Simulation summary

r2SCAN meta-GGA predicts that YPdIn in No. 62 has a formation enthalpy of -0.9 eV atom⁻¹.

r2SCAN + SOC predicts that Sr₆CaZr(BO₃)₆ in No. 148 has a spin-splitting energy ΔE (VB) of 0.00 meV, a VB spin-splitting coefficient α of 0.00 eV Å, a spin-orbit split-off energy of the conduction band of 0.070 eV, a spin splitting Δ_CB of 0.00 meV and a spin-splitting coefficient α_CB of 0.00 eV Å.

r2SCAN+rVV10 gives C₁₄H₁₀N₂NiO₄S₄ in No. 2 a bulk modulus B_0 of 24 GPa.

r2SCAN shifted to the HSE06 gap predicts that Cs₂HgB₉Se₉ in No. 2 has a refractive index at 589 nm for light polarized at 43° to b of 2.06, a refractive index at 589 nm for light polarized at 49° to b of 2.25 and a refractive index for 589 nm light polarised at an angle of 35° to the a-axis of 2.29.